{"formula": "ScZrIn", "sg": "P6₃/mmc", "xc": "DFT (PBEsol)", "remark": "without LO-TO splitting", "top zone-centre optical mode [1/cm]": 230}
{"formula": "Zr₅Ga₃", "sg": "I4/mcm", "xc": "DFT (PBEsol)", "remark": "without LO-TO splitting", "top zone-centre optical mode [1/cm]": 236}
{"formula": "Ba₂SrB₂O₆", "sg": "C2/m", "xc": "SevenNet-l3i5+D3(BJ) (machine-learned potential)", "remark": "without LO-TO splitting", "top zone-centre optical mode [1/cm]": 1189}
{"formula": "Ta₃Ag₂", "sg": "I4/mmm", "xc": "PET-MAD-S 1.6 (machine-learned potential)", "remark": "without LO-TO splitting", "top zone-centre optical mode [1/cm]": 173}
{"formula": "InAu₂Sb", "sg": "R3̄m", "xc": "PET-MAD-S 1.6 (machine-learned potential)", "remark": "without LO-TO splitting", "top zone-centre optical mode [1/cm]": 117}
{"formula": "RhPd₄Ni₄", "sg": "I4/mmm", "xc": "r2SCAN meta-GGA", "remark": "without LO-TO splitting", "top zone-centre optical mode [1/cm]": 241}
{"formula": "Ni₃In", "sg": "I4/mmm", "xc": "PET-OMat-S (machine-learned potential)", "remark": "without LO-TO splitting", "top zone-centre optical mode [1/cm]": 251}
{"formula": "Ca₂V₂O₇", "sg": "C2/m", "xc": "DFT (PBEsol)", "remark": "without LO-TO splitting", "top zone-centre optical mode [1/cm]": 921}
{"formula": "Au2AgIn", "sg": "I-4m2", "xc": "DFT (PBEsol)", "remark": "without LO-TO splitting", "top zone-centre optical mode [1/cm]": 146}
{"formula": "RhCu₂Al₃", "sg": "P3̄m1", "xc": "PET-OMat-S (machine-learned potential)", "remark": "without LO-TO splitting", "top zone-centre optical mode [1/cm]": 308}
{"formula": "PbGeTeO₆", "sg": "P312", "xc": "DFT (PBEsol)", "remark": "without LO-TO splitting", "top zone-centre optical mode [1/cm]": 673}
{"formula": "Au₅In₂", "sg": "C2/c", "xc": "SevenNet-0 (machine-learned potential)", "remark": "without LO-TO splitting", "top zone-centre optical mode [1/cm]": 141}
{"formula": "Zr2TiNbN4", "sg": "P-6m2", "xc": "PET-MAD-S 1.6 (machine-learned potential)", "remark": "without LO-TO splitting", "top zone-centre optical mode [1/cm]": 672}
{"formula": "RuZnO₄", "sg": "P2/c", "xc": "SevenNet-0 (machine-learned potential)", "remark": "without LO-TO splitting", "top zone-centre optical mode [1/cm]": 672}
{"formula": "CsK₂At₃", "sg": "P3̄m1", "xc": "PET-MAD-S 1.6+D3(BJ) (machine-learned potential)", "remark": "without LO-TO splitting", "top zone-centre optical mode [1/cm]": 126}
{"formula": "V6Mo", "sg": "R-3", "xc": "MACE-MPA-0 (machine-learned potential)", "remark": "without LO-TO splitting", "top zone-centre optical mode [1/cm]": 248}
{"formula": "Sc₂Hf₃N₄", "sg": "P3̄m1", "xc": "DFT (PBEsol)", "remark": "without LO-TO splitting", "top zone-centre optical mode [1/cm]": 581}
{"formula": "InAl₃N₂As₂", "sg": "P3m1", "xc": "DFT (PBEsol)", "remark": "without LO-TO splitting", "top zone-centre optical mode [1/cm]": 667}
{"formula": "W₄Ni₉", "sg": "R3̄m", "xc": "DFT (PBEsol)", "remark": "without LO-TO splitting", "top zone-centre optical mode [1/cm]": 436}
{"formula": "PdCo3SiGe3", "sg": "Cm", "xc": "DFT (PBEsol)", "remark": "without LO-TO splitting", "top zone-centre optical mode [1/cm]": 458}
{"formula": "Ni₇Zn₃", "sg": "C2/m", "xc": "SevenNet-0 (machine-learned potential)", "remark": "without LO-TO splitting", "top zone-centre optical mode [1/cm]": 264}
{"formula": "Tl₂Cu₂HfSe₄", "sg": "C2/m", "xc": "DFT (PBEsol)", "remark": "without LO-TO splitting", "top zone-centre optical mode [1/cm]": 202}
{"formula": "ordered Mg₀.₂Cd₀.₈O", "sg": "I4̄", "xc": "DFT (PBEsol)", "remark": "without LO-TO splitting", "top zone-centre optical mode [1/cm]": 512}
{"formula": "Sc4CoNi3", "sg": "P4/mmm", "xc": "r2SCAN meta-GGA", "remark": "doubtful; without LO-TO splitting", "top zone-centre optical mode [1/cm]": 303}
{"formula": "Pb₂SnSTe₂", "sg": "P3m1", "xc": "PET-OMat-S (machine-learned potential)", "remark": "without LO-TO splitting", "top zone-centre optical mode [1/cm]": 168}
{"formula": "Ta2Mo", "sg": "P4/nmm", "xc": "DFT (PBEsol)", "remark": "without LO-TO splitting", "top zone-centre optical mode [1/cm]": 245}
{"formula": "FrRb2Br3", "sg": "P-3m1", "xc": "DFT (PBEsol)", "remark": "without LO-TO splitting", "top zone-centre optical mode [1/cm]": 105}
{"formula": "PdTl2Br2Cl4", "sg": "I4/mmm", "xc": "PET-MAD-S 1.6 (machine-learned potential)", "remark": "without LO-TO splitting", "top zone-centre optical mode [1/cm]": 332}
{"formula": "ZrCoNiSn", "sg": "F-43m", "xc": "DFT (PBEsol)", "remark": "without LO-TO splitting", "top zone-centre optical mode [1/cm]": 200}
{"formula": "MgSc₅Ni₄", "sg": "P4/mmm", "xc": "DFT (PBEsol)", "remark": "without LO-TO splitting", "top zone-centre optical mode [1/cm]": 299}
{"formula": "FeCuO", "sg": "P4/nmm", "xc": "rVV10", "remark": "not the ground state; without LO-TO splitting", "top zone-centre optical mode [1/cm]": 416}
{"formula": "NbW₄Mo₂", "sg": "Fmm2", "xc": "PET-OMAD-S (machine-learned potential)", "remark": "without LO-TO splitting", "top zone-centre optical mode [1/cm]": 233}